DFT results

| Crystal | Symmetry | System | Theory | E_vac − E_VBM [eV] |
|---|---|---|---|---|
| strontium gallium tantalate(001) surface | I4/m | GaTaO4 termination above Sr2O2, from the bulk band edges | r2SCAN | 6.48 |
| LaAuOSe(111) surface | Cmme | half a plane of Au termination above La, from the bulk band edges | HSE06 | 3.65 |
| SrCa3Te4 | Cmmm | (221) surface, ending in Ca2Te2 over SrCaTe2, from the bulk band edges | r2SCAN+rVV10 | 4.81 |
| β-ruthenium tetraphosphide(22-1) surface | P-1 | 2 P termination above Ru3P8, from the bulk band edges | r2SCAN | 5.36 |
| Ba2YInS5(010) surface | Cmc2_1 | S termination above InS, from the bulk band edges | r2SCAN+rVV10 | 6.34 |
| TaMoO4(111) surface | Cmmm | 2 O termination above TaMo, from the bulk band edges | HSE06 | 5.18 |
| hexagonal La2O3 | P-3m1 | (0001) surface, ending in O over La, from the bulk band edges | r2SCAN | 5.65 |
| MnVSbO6 | Pbcn | (001) surface, ending in O over O and O, from the bulk band edges | r2SCAN+U | 6.29 |
| BaCu2S2 | I4/mmm | (101) surface, ending in half a plane of Ba over Cu, from the bulk band edges | HSE06 | 2.93 |
| half-Heusler TaCoSn(311) surface | F-43m | Co termination above Ta, from the bulk band edges | r2SCAN | 4.43 |
| orthorhombic indium tungstate(100) surface | - | O termination above O and WO, from the bulk band edges | HSE06 | 9.60 |
| Ba3Zn5In2O11(100) surface | F-43m | half a plane of Zn termination above Ba, from the bulk band edges | HSE06 | 4.61 |
| CuCr2O6(01-1) surface | P-1 | O termination above Cr, from the bulk band edges | HSE06 | 8.56 |
| Ca2Mg2As3(100) surface | C2/m | Ca termination above As, from the bulk band edges | r2SCAN | 2.35 |
| paraelectric barium monoaluminate(0001) surface | - | BaO termination above Al, from the bulk band edges | r2SCAN | 5.37 |
| Sc3SbO7(110) surface | C222_1 | half a plane of O termination above O, O, 2 Sc, 2 Sc, O, O, 2 O and 2 O, from the bulk band edges | HSE06 | 7.89 |
| AgScCr2O8·2H2O(01-1) surface | P-1 | H termination above half a plane of Ag and OH, from the bulk band edges | HSE06 | 6.98 |
| copper(I) phosphate(0001) surface | P-3m1 | 3 O termination above 3 Cu, from the bulk band edges | HSE06 | 5.88 |
| Si2BAs(001) surface | I-42d | half a plane of BAs termination above 2 Si, from the bulk band edges | HSE06 | 5.25 |
| BaAg2MnV2O8(10-10) surface | P-3 | O (out of AgVO2) termination above AgVO (out of AgVO2) and O, from the bulk band edges | r2SCAN+U | 6.33 |
| RbCrO3Cl | P21/c | (100) surface, ending in Cl over CrO, from the bulk band edges | HSE06 | 8.72 |
| iodosyl sulfate(001) surface | C2/c | O termination above 2 O, from the bulk band edges | HSE06 | 8.02 |
| CuBSeS(010) surface | Cc | S termination above B, from the bulk band edges | r2SCAN | 5.00 |
| C4H6O7Sr(10-1) surface | P2_1 | H (out of CH) termination above 2 O, H, H, O, C, C (out of CH) and H, from the bulk band edges | r2SCAN+rVV10 | 7.30 |